Computed values

[PBEsol] Pd48BP15 (space group Cm): shear modulus of elasticity = 38 GPa, elastic modulus (E) = 107 GPa
[r2SCAN+rVV10] ordered Ag₂Te₀.₅Se₂.₅ (space group P1̄): shear modulus of elasticity = 9 GPa, elastic modulus (E) = 24 GPa
[r2SCAN] Pb₃ZrTi₂O₉ (space group Pmm2): shear modulus of elasticity = 44 GPa, elastic modulus (E) = 113 GPa
[r2SCAN] Cu₂Au₅In (space group I4/mmm): shear modulus of elasticity = 28 GPa, elastic modulus (E) = 78 GPa
[r2SCAN] CuCdSb (space group F-43m): shear modulus of elasticity = 28 GPa, elastic modulus (E) = 75 GPa
[r2SCAN+rVV10] Sc3In2Se6 (space group C2/m): shear modulus of elasticity = 29 GPa, elastic modulus (E) = 72 GPa
[LDA] LaNi4Si (space group Cmmm): shear modulus of elasticity = 61 GPa, elastic modulus (E) = 163 GPa
[r2SCAN+rVV10] Ho5PdSb2 (space group Pnma): shear modulus of elasticity = 38 GPa, elastic modulus (E) = 96 GPa
[r2SCAN+rVV10] Li₂PtSn₂ (space group I4₁/amd): shear modulus of elasticity = 28 GPa, elastic modulus (E) = 74 GPa
[r2SCAN] Pd3CuGa (space group Cmmm): shear modulus of elasticity = 47 GPa, elastic modulus (E) = 130 GPa
[r2SCAN+U] Mn₄Ta₂O₉ (space group P3̄c1): shear modulus of elasticity = 56 GPa, elastic modulus (E) = 150 GPa
[r2SCAN] TiGeSi (space group Cmcm): shear modulus of elasticity = 95 GPa, elastic modulus (E) = 227 GPa
[PBEsol] Sr₃Cu₈Sn₄ (space group P6₃mc): shear modulus of elasticity = 35 GPa, elastic modulus (E) = 91 GPa
[r2SCAN] La₃Mg₄Si₄ (space group Immm): shear modulus of elasticity = 46 GPa, elastic modulus (E) = 112 GPa
[r2SCAN] CrNb₃S₆ (space group P6₃22): shear modulus of elasticity = 72 GPa, elastic modulus (E) = 170 GPa
[r2SCAN] titanium(II) sulfide (space group P6̄m2): shear modulus of elasticity = 107 GPa, elastic modulus (E) = 259 GPa
[r2SCAN] Gd₂Ni₃ (space group Cmce): shear modulus of elasticity = 26 GPa, elastic modulus (E) = 72 GPa
[r2SCAN] ThMn₄Al₈ (space group I4/mmm): shear modulus of elasticity = 75 GPa, elastic modulus (E) = 177 GPa
[r2SCAN] Pt15CuSi8 (space group I-4m2): shear modulus of elasticity = 67 GPa, elastic modulus (E) = 183 GPa
[r2SCAN] EuNiN (space group Pnma): shear modulus of elasticity = 47 GPa, elastic modulus (E) = 120 GPa
[r2SCAN] A15 Mo₃Ir: shear modulus of elasticity = 118 GPa, elastic modulus (E) = 313 GPa
[r2SCAN] Ni₄B₃ (space group C2/c): shear modulus of elasticity = 101 GPa, elastic modulus (E) = 266 GPa
[r2SCAN] Heusler ScNi₂In: shear modulus of elasticity = 59 GPa, elastic modulus (E) = 155 GPa
[r2SCAN+D4] zirconium silicon telluride (space group P4/nmm): shear modulus of elasticity = 41 GPa, elastic modulus (E) = 95 GPa
[r2SCAN] LiTl₂As (space group R3m): shear modulus of elasticity = 10 GPa, elastic modulus (E) = 27 GPa
[r2SCAN] HfTaVN (space group P4/nmm): shear modulus of elasticity = 65 GPa, elastic modulus (E) = 179 GPa
[r2SCAN] Sr₃LaNb₃O₁₂ (space group R3): shear modulus of elasticity = 63 GPa, elastic modulus (E) = 162 GPa
[r2SCAN] ZrPtGa (space group P-62c): shear modulus of elasticity = 81 GPa, elastic modulus (E) = 210 GPa
[r2SCAN] Bi₁₆Sc₁₅ZrS₄₈ (space group R3): shear modulus of elasticity = 23 GPa, elastic modulus (E) = 62 GPa
[r2SCAN] Ta₃GeN (space group Cmcm): shear modulus of elasticity = 105 GPa, elastic modulus (E) = 276 GPa
[r2SCAN] VNi₁₅Sn₄ (space group P4/mmm): shear modulus of elasticity = 93 GPa, elastic modulus (E) = 241 GPa
[PBEsol] GaHf₃N₂ (space group P6₃/mmc): shear modulus of elasticity = 126 GPa, elastic modulus (E) = 311 GPa